First-principles data

Q: What does PBEsol give for KSnP (P63mc) (remark: doubtful)?
A: The static k value is 12.2.

Q: What does PBEsol give for cubic scandium fluoride (-3% uniaxial strain along [110], other dimensions held)?
A: The static k value is 8.3.

Task: estimate the PBEsol result for half-Heusler hafnium nickel tin (F-43m) (remark: doubtful).
Answer: static k value 25.5

Q: What does PBEsol give for InAl3O6 (C2/m)?
A: The static k value is 10.5.

Task: estimate the PBEsol result for CdMg2ZnTe4 (Pmm2).
Answer: static k value 9.6

Q: What does PBEsol give for Hf2ZrTiO8 (I-42m)?
A: The static k value is 56.5.

Q: What does PBEsol give for SrCaZr3O8 (Cm)?
A: The static k value is 16.9.

Q: What does PBEsol give for MgBeZn2Te4 (P3m1)?
A: The static k value is 9.7.

Q: What does PBEsol give for Li2Ta2SeS3 (P3m1)?
A: The static k value is 14.7.

Task: estimate the PBEsol result for GaAl4Sb2As3 (I-4m2) (remark: doubtful).
Answer: static k value 13.8

Task: estimate the PBEsol result for Ge2N2O (Cmc2_1) (+1% uniaxial strain along [010]).
Answer: static k value 7.6

Q: What does PBEsol give for RbUO3Cl (P2_1/m) (+3% uniaxial strain along [100])?
A: The static k value is 10.9.